compound	space group	case	theory	remark	result
rhombohedral Sc2Ga2AlN5	No. 160	-	rev-vdW-DF2	doubtful: it includes the strain energy of another functional's geometry	enthalpy of formation -1.18 eV atom⁻¹
tetragonal copper tungsten sulfide	No. 111	+1.5% biaxial strain in the (001) plane	PBE+D3(BJ)	-	lowest optical phonon frequency at Γ (imaginary shown as negative) 91.71 cm⁻¹; average high-frequency dielectric constant 6.310
hcp scandium	No. 194	-	GGA-PBEsol	-	lowest optical phonon frequency at Γ (imaginary shown as negative) 135.6 cm⁻¹
Cs2HfCl6	Fm-3m	+3% biaxial strain in the (110) plane	PET-OMat-S+D3(BJ) (machine-learned potential)	-	volume 32.7 A^3/atom
orthorhombic GeSnSe4	No. 74	-	GGA-PBE	-	enthalpy of formation -0.20 eV atom⁻¹
monoclinic HfTiMo2Si8	No. 6	+1.6% biaxial strain in the (100) plane, other dimensions held	GGA-PBEsol	-	theoretical energy band gap 0.00 eV
LaBiAl2O6	I-42m	-	SevenNet-0 (machine-learned potential)	without LO-TO splitting	highest Γ-point phonon frequency 721 cm⁻¹
rhombohedral TiSiC2	No. 160	+3.6% uniaxial strain along [0001], other dimensions held	LDA	-	theoretical energy band gap 1.15 eV